Computed values

Crystal, Symmetry, Theory, Calculated energy band gap [eV]
NbOClF, C2, HSE06, 1.73